DFT results

DFT-r2SCAN predicts that NaSc2Ti6Mo2N11 (space group R-3m) has a formation energy of -1.6 eV per atom.

r²SCAN+rVV10 gives orthorhombic BaCu₂Te₂ (space group #62) a volume of 25 Å³ per atom.

r²SCAN+rVV10 predicts that orthorhombic technetium tribromide (space group #59) has a computed least direct gap of 0.48 eV.

DFT-r2SCAN predicts that tetragonal NaCu₂Ta₄O₁₂ (space group #115) has a largest atomic moment of 0.56 μB, a magnetisation of 0.05 T, a size of the spin polarisation at Fermi level of 100 % and a lead of parallel spins over the best other order of 9 meV per magnetic atom.

DFT-r2SCAN predicts that CsTa16C8P4S8 (space group P-6m2) has a density of 8.95 g/cm³, an energy above competing phases of -17 meV/atom, a cohesive energy of 7.13 eV/atom and a states at Fermi level of 0.25 per eV per atom.

r²SCAN+rVV10 predicts that the (21-30) surface of Na3As (space group P63cm) has a surface energy of 0.5 J/m².

r²SCAN+rVV10 gives the (101) surface plane of orthorhombic Cs₄Bi₂O₅ (space group #63) (remark: perhaps lowered by a distortion) a surface energy of 0.3 J/m².

DFT-HSE06 predicts that MgZn5O6 (space group Cm) has a computed least direct gap of 2.81 eV.

DFT-r2SCAN gives the (103) surface of La4Ga2O (space group I4/mmm) a work function of 2.3 eV.

r²SCAN+D4 predicts that orthorhombic Ag₂Au (space group #63) has a net magnetic moment of 0.0 μB per atom.

DFT-r2SCAN predicts that orthorhombic HgTi₁₁Ge₁₁WO₄₈ (space group #38) has a net magnetic moment of 0.0 μB per atom.

r²SCAN+D4 predicts that monoclinic NbTeSeI₂ (space group #12) has a computed band gap of 0.8 eV.